Calculated properties

crystal  space group  system  theory  remark  result
tetragonal MgPd2Ga  P4/mmm, tetragonal  neutral antisite gallium on the magnesium sublattice, cell size N_atoms = 32  r²SCAN+rVV10  -  DOS within ~0.4 eV of E_F 0.383 states/eV per atom
ZrNbRuC  P-6m2  W substituting for Nb, 1 in 8  optB88-vdW  doubtful: it includes the strain energy of another functional's geometry  ΔE_sub 0.7 eV